* AgCu2PS4 (Pmn21), +0.8% uniaxial strain along [010]: r2SCAN energy relative to the unstrained cell 0.267 meV/atom, uniaxial stress, positive in tension 0.592 GPa